DFT results

Q: What does r2SCAN+rVV10 give for a short-circuited NiSi2(001)/HfO2(001)/NiSi2(001) capacitor with a ferroelectric Pca2_1 film and Si-terminated electrodes (8 cation layers, fluorite (C1) NiSi2 pseudomorphic to the film, single ferroelectric domain, abrupt junctions, P relative to centrosymmetric cubic fluorite) (remark: not checked against measurements)?
A: The bulk ⟨Δz⟩ (mean out-of-plane polar cation–anion offset) is 0.29 Å.

Task: estimate the r2SCAN+rVV10 result for the SrNbO3(001)/wz-Al0.67Sc0.33N(0001)/SrNbO3(001) heterostructure in short circuit with NbO2 electrode termination at both interfaces (8 cation planes thick, ordered alloy with zigzag chains of the rarer cation, cubic perovskite SrNbO3 strained to fit the film, abrupt single-domain model, polarity named as it started) (remark: not checked against measurements).
Answer: bulk ⟨Δz⟩ (mean out-of-plane polar cation–anion offset) 0.50 Å